Simulation summary

| Crystal | Symmetry | Case | Theory | Remark | Result |
|---|---|---|---|---|---|
| HfSSe | - | neutral Hf vacancy (next to 1 S and 5 Se) in a sheet, 27-atom cell, from the pure elements | PBE | - | formation enthalpy 6.1 eV |
| zinc metasilicate | R32 | - | MACE-MPA-0 (machine-learned potential) | - | shear modulus (VRH average) 77.64 GPa; isotropic Young's modulus in the Voigt–Reuss–Hill (VRH) scheme 206.8 GPa; C11 314.6 GPa; C12 191.7 GPa; C13 102.6 GPa; C33 417.6 GPa |
| Cu3Au-type TiZn3 | - | (111) surface plane, 4.5 Å film | revPBE | doubtful | density of states within about 0.2 eV of the Fermi energy 0.772 states/eV per atom |
| monoclinic hafnium oxide | P21/c | (001) surface plane, 5.2 Å film | PBEsol | doubtful: the cells may differ in a second way, such as a distortion that only some of them made, so their differences needn't come from the stated change | average nearest-neighbor distance 1.978 angstrom; minimum nearest-neighbour distance 1.967 angstrom |